Calculated properties

Calculations on CuAl8 [I4/mmm] with HSE06 yield a calculated band gap of 0.00 eV. Calculations on Y3ZrO [Pm-3m] with r2SCAN yield a density of states within about 0.2 eV of the Fermi level of 1.220 states/eV per atom, a shear modulus (Hill average) of 30.46 GPa, a Young's modulus (Hill average) of 80.70 GPa, an elastic constant C11 of 92.86 GPa, an elastic constant C12 of 68.68 GPa and an elastic constant C44 of 55.50 GPa.